First-principles data

crystal  symmetry  functional  HSE06 equilibrium volume at 300 K with phonon contributions [Å³/atom]  degree of cancellation of the positive part of the thermal expansion by negative-γ phonon modes at 300 K with the HSE06 hybrid functional [%]
Ca3Sn2O7  Cmc2_1, #36  first-order quasi-harmonic phonons in HSE06 (with r2SCAN's k-mesh correction)  13.15  0.00